{"compound": "RuSc₃C₄", "space_group": "Immm", "method": "the RPA on formation and cohesion (on r2SCAN's orbitals)", "atomisation energy per atom within the random phase approximation (RPA) [eV atom⁻¹]": 6.42, "ACFDT-RPA formation energy [eV atom⁻¹]": -0.571}
{"compound": "Co₈Mn", "space_group": "I4/mmm", "method": "DFT-r2SCAN", "site magnetic moment (max.) [μ_B]": 3.47, "μ_0M_s [T]": 2.09, "magnitude of the spin polarization at the Fermi level [%]": 52, "FM stabilisation energy against the most favourable competing order [meV per magnetic atom]": 89.2}
{"compound": "SrCo₄Te₄O₁₂Cl₂", "space_group": "C2/c", "method": "r2SCAN+U+rVV10", "net magnetic moment μ [μ_B/atom]": 0.00}
{"compound": "FeCrP", "space_group": "Pnma", "method": "PBEsol+DMFT at 600 K with a fixed double counting, paramagnetic", "DMFT bandgap E_g in the PM phase [eV]": 0.0, "largest equal-time local moment along one axis in DMFT [μ_B]": 2.61, "maximum single-axis long-lived local moment of the paramagnetic phase from DMFT [μ_B]": 1.78}
{"compound": "Te₂O₅", "space_group": "P2₁", "method": "diffusion Monte Carlo on cohesion (with LDA's fixed nodes)", "DMC cohesive energy [eV atom⁻¹]": 3.35}
{"compound": "Rb2KInF6", "space_group": "Fm-3m", "method": "DFT-r2SCAN", "formation energy per atom [eV atom⁻¹]": -2.98}
{"compound": "SrNi2P4", "space_group": "Fddd", "method": "PBEsol+DMFT at 600 K with a fixed double counting, paramagnetic", "DMFT bandgap E_g in the PM phase [eV]": 0.0, "m*/m_DFT from DMFT": 1.21, "DMFT electronic specific heat coefficient per formula unit [mJ/(mol K²)]": 7.0, "largest equal-time local moment along one axis in DMFT [μ_B]": 0.97, "maximum single-axis long-lived local moment of the paramagnetic phase from DMFT [μ_B]": 0.07}
{"compound": "Co3Se4", "space_group": "C2/m", "system": "no spin", "method": "r2SCAN+rVV10", "density ρ [g/cm3]": 7.39, "cohesion energy [eV atom⁻¹]": 3.97, "D(E_F) [per eV per atom]": 0.386, "experiment": "Co3Se4 (bornhardtite, Fd-3m): density = 6.17 g/cm³"}